First-principles data

| Crystal | Space group | Method | Result |
|---|---|---|---|
| Li5Yb2BiSb2 | I4mm | r2SCAN+rVV10 | magnetic moment 0.00 μB/atom |
| monoclinic La3AuI3 | P21/m, #11 | PBE | magnetic moment 0.00 μB/atom |
| rhombohedral EuScO3 | R-3, #148 | r2SCAN | magnetic moment 1.20 μB/atom |
| orthorhombic CsPb2InO6 | Cmcm, #63 | HSE06 | theoretical smallest direct gap 2.95 eV |
| monoclinic NpIr2Ge2 | C2/m, #12 | r2SCAN | density 13.14 g/cm³; decomposition energy (negative if stable) 190 meV/atom; E_coh 5.82 eV/atom; DOS at the Fermi level 0.67 per eV per atom |
| MnTi2O4F3 | Pmmm | r2SCAN+rVV10 | largest atom-resolved magnetic moment 3.15 μ_B; magnetic polarization J 0.39 T; absolute spin polarisation at the Fermi level 76 %; min(E_non-FM) − EFM 5 meV per magnetic atom |
| Sm3CBi | Cmcm | r2SCAN | formation enthalpy -0.66 eV/atom |
| H4P2O2 | P21 | r2SCAN+D4 | density 1.73 g/cm³; decomposition energy (negative if stable) 129 meV/atom |